| Compound | Functional | Remark | Result |
|---|---|---|---|
| In0.6875Ga0.3125As0.1875P0.8125/GaAs0.5P0.5 on GaAs(001) | HSE06 + SOC | - | ΔEc (GaAs0.5P0.5 relative to In0.6875Ga0.3125As0.1875P0.8125) 0.387 eV; ΔEv (In0.6875Ga0.3125As0.1875P0.8125 relative to GaAs0.5P0.5) -0.0912 eV; theoretical energy gap of In0.6875Ga0.3125As0.1875P0.8125 1.44 eV; theoretical energy gap of GaAs0.5P0.5 1.73 eV |
| GaAs1−xSbx (x = 0.625)/GaAs1−xSbx (x = 0.375) heterostructure, (001) orientation, at the in-plane lattice constant of AlP0.375Sb0.625 | HSE06 + SOC | - | ΔEc (GaAs0.625Sb0.375 relative to GaAs0.375Sb0.625) -0.158 eV; ΔEv (GaAs0.375Sb0.625 relative to GaAs0.625Sb0.375) 0.126 eV; theoretical energy gap of GaAs0.375Sb0.625 0.636 eV; theoretical energy gap of GaAs0.625Sb0.375 0.604 eV |
| cadmium selenide/ZnSe1−xTex (x = 0.625) heterostructure, (001) orientation, at the in-plane lattice constant of ZnTe | HSE06 + SOC | - | ΔEc (ZnSe0.375Te0.625 relative to CdSe) 0.943 eV; ΔEv (CdSe relative to ZnSe0.375Te0.625) -0.587 eV; theoretical energy gap of CdSe 1.38 eV; theoretical energy gap of ZnSe0.375Te0.625 1.74 eV |
| BiAl0.25Sc0.75O3/CaSnO3 on BiAl0.25Sc0.75O3(001) | a dielectric-dependent hybrid + SOC | this method failed a lab check: barrier for electrons | ΔEc (CaSnO3 relative to BiAl0.25Sc0.75O3) -0.0779 eV |
| Si0.9375Sn0.0625/Si0.84375Ge0.15625 on Si0.75Ge0.25(110) | HSE06 + SOC | - | ΔEc (Si0.84375Ge0.15625 relative to Si0.9375Sn0.0625) 0.0591 eV; ΔEv (Si0.9375Sn0.0625 relative to Si0.84375Ge0.15625) 0.0623 eV; theoretical energy gap of Si0.9375Sn0.0625 0.932 eV; theoretical energy gap of Si0.84375Ge0.15625 1.05 eV |
| InxAl1−xAs (x = 0.1875)/In0.6875Al0.125Ga0.1875As heterostructure, (001) orientation, at the in-plane lattice constant of InP | HSE06 + SOC | - | ΔEc (In0.6875Al0.125Ga0.1875As relative to In0.1875Al0.8125As) -0.722 eV; ΔEv (In0.1875Al0.8125As relative to In0.6875Al0.125Ga0.1875As) -0.323 eV; theoretical energy gap of In0.1875Al0.8125As 1.75 eV; theoretical energy gap of In0.6875Al0.125Ga0.1875As 0.708 eV |
| InxGa1−xP (x = 0.5625)/indium phosphide heterostructure, (110) orientation, at the in-plane lattice constant of In0.5625Ga0.4375P | HSE06 + SOC | - | ΔEc (InP relative to In0.5625Ga0.4375P) -0.199 eV; ΔEv (In0.5625Ga0.4375P relative to InP) -0.227 eV; theoretical energy gap of In0.5625Ga0.4375P 1.82 eV; theoretical energy gap of InP 1.39 eV |
| InxGa1−xP (x = 0.5)/In0.625Al0.25Ga0.125P heterostructure, (001) orientation, at the in-plane lattice constant of GaAs | HSE06 + SOC | - | ΔEc (In0.625Al0.25Ga0.125P relative to In0.5Ga0.5P) 0.0729 eV; ΔEv (In0.5Ga0.5P relative to In0.625Al0.25Ga0.125P) 0.0904 eV; theoretical energy gap of In0.5Ga0.5P 1.94 eV; theoretical energy gap of In0.625Al0.25Ga0.125P 2.10 eV |
| Al0.25Ga0.75As0.9375Sb0.0625/germanium heterostructure, (110) orientation, at the in-plane lattice constant of GaAs | HSE06 + SOC | this method failed a lab check: barrier for electrons | ΔEc (Ge relative to Al0.25Ga0.75As0.9375Sb0.0625) -0.158 eV |
| Si0.0625Ge0.90625Sn0.03125/Si0.4375Ge0.4375Sn0.125 heterostructure, (110) orientation, at the in-plane lattice constant of Ge | HSE06 + SOC | - | ΔEc (Si0.4375Ge0.4375Sn0.125 relative to Si0.0625Ge0.90625Sn0.03125) -0.0742 eV; ΔEv (Si0.0625Ge0.90625Sn0.03125 relative to Si0.4375Ge0.4375Sn0.125) 0.146 eV; theoretical energy gap of Si0.0625Ge0.90625Sn0.03125 0.672 eV; theoretical energy gap of Si0.4375Ge0.4375Sn0.125 0.744 eV |
| Hg0.125Zn0.8125Mg0.0625Te/gallium antimonide heterostructure, (110) orientation, at the in-plane lattice constant of GaSb | HSE06 + SOC | this method failed a lab check: barrier for electrons | ΔEc (GaSb relative to Hg0.125Zn0.8125Mg0.0625Te) -0.378 eV |
| InP/In0.5Ga0.5As on In0.8125Al0.1875P(001) | HSE06 + SOC | - | ΔEc (In0.5Ga0.5As relative to InP) -0.253 eV; ΔEv (InP relative to In0.5Ga0.5As) -0.440 eV; theoretical energy gap of InP 1.41 eV; theoretical energy gap of In0.5Ga0.5As 0.711 eV |
| In0.75Al0.25As0.3125P0.125Sb0.5625/Zn0.3125Mg0.6875Te on In0.75Al0.25As0.3125P0.125Sb0.5625(110) | HSE06 + SOC | this method failed a lab check: barrier for electrons | ΔEc (Zn0.3125Mg0.6875Te relative to In0.75Al0.25As0.3125P0.125Sb0.5625) 1.11 eV |
| zinc oxide/MgxZn1−xO (x = 0.3125) heterostructure, (10−10) orientation, at the in-plane lattice constant of GaN | HSE06 + SOC | - | ΔEc (Mg0.3125Zn0.6875O relative to ZnO) 0.390 eV; theoretical energy gap of ZnO 2.47 eV; theoretical energy gap of Mg0.3125Zn0.6875O 3.13 eV |
| Si1−xGex (x = 0.5)/Si1−xSnx (x = 0.09375) heterostructure, (110) orientation, at the in-plane lattice constant of Si0.5Ge0.5 | HSE06 + SOC | - | ΔEc (Si0.90625Sn0.09375 relative to Si0.5Ge0.5) -0.240 eV; ΔEv (Si0.5Ge0.5 relative to Si0.90625Sn0.09375) 0.113 eV; theoretical energy gap of Si0.5Ge0.5 0.991 eV; theoretical energy gap of Si0.90625Sn0.09375 0.863 eV |
| Si1−xGex (x = 0.09375)/Si1−xGex (x = 0.46875) heterostructure, (110) orientation, at the in-plane lattice constant of Si0.5Ge0.5 | HSE06 + SOC | - | ΔEc (Si0.53125Ge0.46875 relative to Si0.90625Ge0.09375) 0.236 eV; ΔEv (Si0.90625Ge0.09375 relative to Si0.53125Ge0.46875) -0.215 eV; theoretical energy gap of Si0.90625Ge0.09375 0.977 eV; theoretical energy gap of Si0.53125Ge0.46875 0.998 eV |